DFT results

r2SCAN predicts that a •In≡P2O dangling bond with an added Cl, near the Al2O3/InP(001) interface with In termination (0.3 Å from interface 2 on the InP side, bottom cation-terminated InP(001) surface in contact with Al2O3) (remark: one site in one model; shallow levels aren't counted; a lower structure may be missing; the passivant also bonds to other atoms) has a stable charge state for E_F from E_V to E_C in InP of 0.00 e.